DFT results

Compound, Symmetry, System, Theory, Remark, Result
a-Ga-Zn-O (cation ratio Ga:Zn = 1:2), -, "O atom (neighbours Ga at 1.83 Å (which has 4 O), Ga at 1.87 Å (3 O), Zn at 2.07 Å (5 O); 3.2 Å from the defect) at an O vacancy (charge +1; the missing O was bonded to 2 Ga and 2 Zn; nearest metals Zn at 1.7 Å, Ga at 1.8 Å, Ga at 2.2 Å, Zn at 2.9 Å and Ga at 3.6 Å)", r²SCAN, not checked against measurements; a learned potential made the glass; this form is never the stable one in HSE06, isotropic ¹⁷O hyperfine coupling -39.7 MHz; principal ¹⁷O hyperfine value (smallest in size) -26.4 MHz; principal ¹⁷O hyperfine value (middle in size) -26.7 MHz; principal ¹⁷O hyperfine value (largest in size) -65.9 MHz
the reaction SiI3N(C(CH3)(NCH(CH3)2))(CH(CH3)2)* → SiI2N(C(CH3)(NCH(CH3)2))(CH(CH3)2)* + I* on Ni-terminated δ-Ni2Si(100) (axes b < a < c), -, -, rev-vdW-DF2, "this method missed its lab check; a lower, chelated state may have been missed; further bonds break past the saddle", activation barrier from the adsorbed reactant 0.08 eV
C adatom overlayer on Al/Ir-terminated IrAl(110), -, 1.02 nm² cell, rev-vdW-DF2, not checked against measurements, "mean formation energy per adsorbate (1.0 per nm², against CH4(g) and H2(g)) 2.34 eV; mean formation energy per adsorbate (3.9 per nm², against CH4(g) and H2(g)) 2.68 eV; mean formation energy per adsorbate (4.9 per nm², against CH4(g) and H2(g)) 2.82 eV; mean formation energy per adsorbate (5.9 per nm², against CH4(g) and H2(g)) 2.88 eV"
NbPd2, Immm, -, r2SCAN+SOC + Boltzmann transport, the same calculation in r2SCAN missed its lab check, "electron mean free path at 295 K, as ρλ over the phonon-limited resistivity (along a) 6.03 nm; electron mean free path at 295 K, as ρλ over the phonon-limited resistivity (along b) 7.52 nm; electron mean free path at 295 K, as ρλ over the phonon-limited resistivity (along c) 7.39 nm; current-weighted electron mean free path at 295 K (along a) 7.51 nm; current-weighted electron mean free path at 295 K (along b) 7.98 nm; current-weighted electron mean free path at 295 K (along c) 8.44 nm"
Ba3CrN3, P63/m, r2SCAN structure, r2SCAN+SOC + Boltzmann transport with a constant mean free path, not checked against measurements; the structure isn't fully relaxed, "transverse orbital magnetoresistance Δρ/ρ (averaged over three axes, with field times mean free path at 100 T nm) 2.7 %; transverse orbital magnetoresistance Δρ/ρ (averaged over three axes, with field times mean free path at 1000 T nm) 57 %; longitudinal orbital magnetoresistance Δρ/ρ (averaged over three axes, with field times mean free path at 100 T nm) 1.6 %; longitudinal orbital magnetoresistance Δρ/ρ (averaged over three axes, with field times mean free path at 1000 T nm) 14 %"
bulk anatase (I41/amd) TiO2, -, -, r2SCAN on r2SCAN+rVV10 geometries, not checked against measurements; these methods wrongly put other TiO2 phases below rutile, energy relative to the bulk rutile (P42/mnm) phase -42.5 meV per cation
fluorosilicate glass (SiOF) with 7% F (modelled as Si36F8O68), -, "one HF molecule, at one cell's bottleneck, in a ring of 6 Si and 6 O atoms, centred 2.26 Å from the nearest atom of the undisturbed glass, closest contact H to O 1.56 Å", r2SCAN+rVV10, the glass is a bond-switching model, length of the hop over the barrier 4.9 Å; largest net move of an atom of the glass in the hop over the barrier 0.3 Å; barrier of that single hop from its shallower side (at coarser settings) 0.48 eV; barrier of that single hop from its deeper side (at coarser settings) 0.50 eV
Rh, Fm-3m, "free-standing 0.22 nm thick (111) film, 1 atomic layer, 300 K, current along [1-21]", PBEsol on rescaled r2SCAN geometries, not checked against measurements, ballistic conductance per width 9.47 G₀/nm; ballistic conductance per cross-sectional area 3.36 ×10¹⁵ S/m²; ratio to the bulk's ballistic conductance per area 1.45; ratio to the bulk's conductivity (at the same constant relaxation time) 1.51; share of the ballistic conductance in the majority spin channel 31 %
zinc-blende GeSi, -, "Y substituting for Si, an ordered alloy, net spin 1 μB at charge 0 and 0 μB at charge -1", HSE, such energies were too low in their lab check, vertical emission energy if radiative (electron capture at charge 0) 0.60 eV; vertical photoionization energy (electron release from charge -1) 0.95 eV; vertical emission energy if radiative (hole capture at charge -1) 0.15 eV; vertical photoionization energy (hole release from charge 0) 0.49 eV
"In-Ga-Zn oxide (amorphous, 10:1:1 metal atomic ratio)", -, "O atom (bonded to 4 In at 2.15 to 2.42 Å), defect-free, quenched sample 3", r²SCAN, such values missed their lab check; a learned potential made the glass, quadrupole coupling C_Q of ¹⁷O 2.99 MHz; field-gradient asymmetry η 0.46
the gas-phase reaction Hf(iBu)Cl3 → HfHCl3 + Me2C=CH2, -, -, ωB97M-V//PBE0-D3(BJ), not checked against measurements, reaction enthalpy at 298 K 119.0 kJ/mol; Gibbs energy of reaction at 298 K and 1 bar 69 kJ/mol; Gibbs energy of reaction at 500 K and 1 bar 32 kJ/mol; Gibbs energy of reaction at 700 K and 1 bar -5 kJ/mol
nitrogen–neon neutral-atom pair in isolation, -, "lowest electronic state found, classical scattering by the repulsive part of the potential, by centre-of-mass energy", scalar-relativistic r2SCAN, not checked against measurements, momentum-transfer cross section (at 100 eV) 1.43 Å²; momentum-transfer cross section (at 300 eV) 0.766 Å²; momentum-transfer cross section (at 1000 eV) 0.322 Å²; momentum-transfer cross section (at 3000 eV) 0.111 Å²